Computed values

Task: estimate the r2SCAN+rVV10 result for TaN (100) [Fm-3m] on a LiOH (001) [P4/nmm] substrate (remark: this method failed a lab check: work of separation).
Answer: work per unit area to separate the interface into two free surfaces 0.531 J/m^2

Q: What does r2SCAN+rVV10 give for PbF2 (111) [Fm-3m] on a Ga2O3 (0001) [R-3c] substrate?
A: The work per unit area to separate the interface into two free surfaces is 1.17 J/m^2, the d_min (film–substrate) is 1.91 Å and the interface dipole (ID) is -0.731 eV.

Task: estimate the r2SCAN+rVV10 result for Ti (0001) [P6_3/mmc] on a BaSnO3 (100) [Pm-3m] substrate, lattice match 2.
Answer: d_min (film–substrate) 1.86 Å and interface dipole (ID) 1.23 eV

Task: estimate the r2SCAN+rVV10 result for CaSO4 (010) [Cmcm] on a KAlF4 (001) [P4/mbm] substrate.
Answer: work per unit area to separate the interface into two free surfaces 0.190 J/m^2, d_min (film–substrate) 2.73 Å and interface dipole (ID) 0.327 eV

Q: What does r2SCAN+rVV10 give for Pm-3m BaNbO3(110) on P4132 Nb3Al2C(110)?
A: The work per unit area to separate the interface into two free surfaces is 2.09 J/m^2, the d_min (film–substrate) is 2.04 Å and the junction contact potential is -1.24 eV.

Q: What does r2SCAN+rVV10 give for Fm-3m Ag(111) on Fm-3m BaTe(100)?
A: The d_min (film–substrate) is 3.07 Å and the interface dipole (ID) is 1.42 eV.

Q: What does DFT-r2SCAN give for a film of amorphous Si0.8Sc0.2O1.38N0.35 on 4H-SiC (remark: a learned potential made the glass)?
A: The insulator density is 2.54 g/cm^3 and the optical dielectric constant of the insulator is 2.70.

Task: estimate the r2SCAN+rVV10 result for NaBr (110) [Fm-3m] on a SrAu2O4 (100) [I4_1/a] substrate.
Answer: work per unit area to separate the interface into two free surfaces 0.947 J/m^2, d_min (film–substrate) 2.17 Å and interface dipole (ID) -2.12 eV

Task: estimate the r2SCAN+rVV10 with HSE06 band edges result for NdPdBi (110) [F-43m] on top of ZnCN2 (110) [I-42d] (remark: 4f levels left out).
Answer: valence band offset (NdPdBi relative to ZnCN2) 2.85 eV and conduction band offset (NdPdBi relative to ZnCN2) -1.86 eV

Q: What does DFT-r2SCAN give for Hf3SiC2 in P63/mmc?
A: The heat of formation is -0.95 eV/atom.

Q: What does DFT-r2SCAN give for Ruddlesden-Popper Ba2SnO4 in I4/mmm?
A: The net magnetization is 0.00 μ_B/atom.

Q: What does r2SCAN+rVV10 with HSE06 band edges give for a Ce (111)/β-YF3-type YF3 (111) stack?
A: The φBn is 2.83 eV.

Q: What does HSE06 + spin-orbit coupling give for the CdTe/Cd0.9375Mg0.0625Te interface, strained to Cd0.6875Mg0.3125Te (001)?
A: The conduction band offset (Cd0.9375Mg0.0625Te relative to CdTe) is 0.0561 eV, the valence band offset (CdTe relative to Cd0.9375Mg0.0625Te) is 0.0399 eV, the calculated band gap Eg of CdTe is 1.26 eV and the calculated band gap Eg of Cd0.9375Mg0.0625Te is 1.36 eV.

Q: What does DFT-r2SCAN give for BaNb4O11 in P6_322?
A: The density ρ is 5.25 g/cm^3, the energy above the lowest-energy combination of other phases is 22 meV per atom and the atomization energy per atom is 6.69 eV/atom.

Q: What does r2SCAN+rVV10 with HSE06 band edges give for ZnSe (110) [F-43m] on top of Cu3NbSe4 (110) [P-43m]?
A: The valence band offset (ZnSe relative to Cu3NbSe4) is -0.616 eV and the conduction band offset (ZnSe relative to Cu3NbSe4) is -0.422 eV.

Task: estimate the r2SCAN+rVV10 result for I-42d SiO2(110) on P43212 ZnP2(001).
Answer: work per unit area to separate the interface into two free surfaces 1.79 J/m^2, d_min (film–substrate) 1.95 Å and interface dipole (ID) 2.41 eV

Task: estimate the r2SCAN+rVV10 result for CaI2 (0001) [P-3m1] on a Sr2PdO3 (001) [Immm] substrate.
Answer: work per unit area to separate the interface into two free surfaces 0.255 J/m^2, d_min (film–substrate) 3.50 Å and interface dipole (ID) 0.0213 eV

Task: estimate the r2SCAN+rVV10 with HSE06 band edges result for PdTe2 (0001) [P-3m1] on Li2Te (111) [Fm-3m] (remark: this method failed a lab check: a barrier's change between two metals on one substrate).
Answer: φBn 2.44 eV and φBp 0.478 eV

Task: estimate the r2SCAN+rVV10 with HSE06 band edges result for BaTe (100) [Fm-3m] on top of ScTaO4 (010) [P2/c].
Answer: valence band offset (BaTe relative to ScTaO4) 3.32 eV and conduction band offset (BaTe relative to ScTaO4) -0.433 eV

Task: estimate the r2SCAN+rVV10 result for BiGaO3 (010) [Pcca] on an InGaN2 (010) [Pmc2_1] [wurtzite (10-10)] substrate.
Answer: work per unit area to separate the interface into two free surfaces 1.01 J/m^2, d_min (film–substrate) 2.11 Å and interface dipole (ID) -0.987 eV

Task: estimate the r2SCAN+rVV10 with HSE06 band edges result for CaF2 (110) [Fm-3m] on top of Y6WO12 (01-12) [R-3].
Answer: valence band offset (CaF2 relative to Y6WO12) -2.79 eV and conduction band offset (CaF2 relative to Y6WO12) 2.29 eV

Q: What does HSE06 + spin-orbit coupling give for the InAs/Al0.6875Ga0.3125Sb interface, strained to In0.75Al0.25As (001)?
A: The conduction band offset (Al0.6875Ga0.3125Sb relative to InAs) is 1.21 eV, the valence band offset (InAs relative to Al0.6875Ga0.3125Sb) is -0.405 eV, the calculated band gap Eg of InAs is 0.316 eV and the calculated band gap Eg of Al0.6875Ga0.3125Sb is 1.13 eV.

Q: What does HSE06 + spin-orbit coupling give for the In0.5Al0.1875Ga0.3125As/In0.75Ga0.25As0.125P0.875 interface, strained to InP (001)?
A: The conduction band offset (In0.75Ga0.25As0.125P0.875 relative to In0.5Al0.1875Ga0.3125As) is 0.0954 eV, the valence band offset (In0.5Al0.1875Ga0.3125As relative to In0.75Ga0.25As0.125P0.875) is 0.204 eV, the calculated band gap Eg of In0.5Al0.1875Ga0.3125As is 0.931 eV and the calculated band gap Eg of In0.75Ga0.25As0.125P0.875 is 1.23 eV.

Task: estimate the DFT-r2SCAN result for ordered Mg1.4Zn1.6InNS3 in Pmc2_1.
Answer: net magnetization 0.00 μ_B/atom

Q: What does r2SCAN+rVV10 give for monolayer GeSe on TaC(100)?
A: The Wad (unrelaxed) is 0.873 J/m^2, the monolayer–substrate separation is 2.94 Å, the work function Φ of the contact is 3.65 eV and the vacuum level change (sheet-covered minus bare surface) is 0.207 eV.

Q: What does r2SCAN+rVV10 with HSE06 band edges give for a vertical HfSeS/MoS2 heterostructure of monolayers?
A: The conduction band offset (HfSeS relative to MoS2) is -0.548 eV.

Task: estimate the r2SCAN+rVV10 with HSE06 band edges result for NaCl (100) [Fm-3m] on top of LiBr (100) [Fm-3m].
Answer: valence band offset (NaCl relative to LiBr) -1.71 eV and conduction band offset (NaCl relative to LiBr) -1.15 eV

Q: What does r2SCAN+rVV10 with HSE06 band edges give for WS2 (0001) [P6_3/mmc] on top of Te2O5 (001) [P2_1]?
A: The valence band offset (WS2 relative to Te2O5) is 2.67 eV and the conduction band offset (WS2 relative to Te2O5) is 0.840 eV.

Q: What does r2SCAN+rVV10 give for Mo (110) [Im-3m] on a ZrSiO4 (110) [I4_1/amd] substrate (remark: this method failed a lab check: work of separation)?
A: The work per unit area to separate the interface into two free surfaces is 1.72 J/m^2.

Task: estimate the r2SCAN+rVV10 result for Fm-3m HgF2(110) on P21/c Ca3WO6(010).
Answer: work per unit area to separate the interface into two free surfaces 1.77 J/m^2, d_min (film–substrate) 2.00 Å and interface dipole (ID) -0.408 eV

Task: estimate the r2SCAN+rVV10 with HSE06 band edges result for Fm-3m Au(111) on P42/mnm SnO2(100), fit 3 (remark: this method failed a lab check: a barrier's change between two metals on one substrate).
Answer: φBn -0.200 eV and φBp 3.05 eV
In the lab, Au on SnO2 shows a Schottky barrier for electrons of 0.98 eV (298 K, photoresponse).

Q: What does DFT-HSE06 give for TeO3 in P321 (carriers: electrons)?
A: The HSE06 electron effective mass along the lightest direction is 0.32 m₀, the effective mass m* of electrons along the axis of largest mass from the HSE06 hybrid functional is 4.09 m₀, the assured conduction-band density of states effective mass at the HSE06 level is 0.49 m₀, the HSE06 Fermi surface complexity factor for electrons is 1.1, the assured Fermi surface complexity factor for electrons from HSE06 is 1.1 and the min[E_CB2(k) − E_CB1(k)] for k near the CBM (HSE06) is 0.65 eV.